{"compound": "ordered W0.75Mo0.25O3", "space_group": "I4mm, no. 107", "system": "+0.8% [001] uniaxial strain", "method": "MS2", "remark": "doubtful", "hole mass (harmonic mean over directions) [m_e]": 1.635}